tetragonal CaCuO2 (P4/mmm, #123) was studied in r2SCAN, where its computed Eg equals 0.2 eV. Experimentally, it has a band gap of 1.5 eV. Within r2SCAN, tetragonal Eu2ZnO2BrCl (I4mm, #107) is found to have a V/N of 19 A^3/atom.